First-principles data

At the DFT-PBEsol level, Al2AsSb [P2] shows a theoretical largest gap near E_F of 1.040 eV and a theoretical energy separation between the highest filled and lowest empty states of 1.040 eV. At the DFT-PBE level, Al2GaB3N3P3 [P31m, No. 157] shows a volume of 12 Å3/atom. According to optB88-vdW, an ultrathin sheet of Ge2SeTe [Pmc2_1, No. 26] (3 ML) (remark: doubtful: the cells may differ in a second way, such as a distortion that only some of them made, so their differences needn't come from the stated change) has a theoretical bandgap energy of 0.4 eV. At the PBE+D3(BJ) level, an ultrathin sheet of SnMoS4 [Cm, No. 8] (2 ML) shows an average nearest-neighbour interatomic distance of 2.443 angstrom, a vertical height h between the lowest and highest atoms of 8.882 angstrom and an average spacing between adjacent layers of 5.720 angstrom. At the PBE0@PBE level, the (11-20) surface of GaP [R-3m] (7.8 Å film) shows a theoretical direct gap E_g,dir of 2.293 eV. Experiment gives bulk GaP (F-43m) a smallest direct gap of 2.76 eV (300 K). At the r2SCAN+D4 level, a neutral vacant aluminum site (Va_Al) in AlGaO3 [R3c, No. 161] (40-atom supercell) shows a total spin magnetic moment of the cell of 3 μ_B and a max. atomic spin moment m_s of 0.526 μ_B. At the DFT (LDA) level, the (111) facet of cuprite (Cu2O) (thickness t = 12.1 Å) shows a specific surface energy of 1.1 J/m^2. According to PBE+D3(BJ), Rb2CdI4 [I4/mmm, No. 139] has an average electron effective mass of 0.45 mₑ. According to DFT-PBE, BePdF6 [R-3, No. 148] has an E_form of -1.8 eV/atom. At the MACE-MPA-0 (machine-learned potential) level, oxygen-site sulfur (S_O) (4-fold site) in HgZnO2 [P3m1, No. 156] (1-in-18 replacement) shows a substitution energy E_sub of 0.8 eV. According to hybrid DFT (HSE06), Ba2NbRuO6 [Fm-3m, No. 225] has a theoretical bandgap energy of 0.0 eV. At the SevenNet-l3i5 (machine-learned potential) level, the (11-20) facet of CdHgS2 [P3m1, No. 156] (thickness t = 4.2 Å) shows a specific surface energy of 0.2 J/m^2.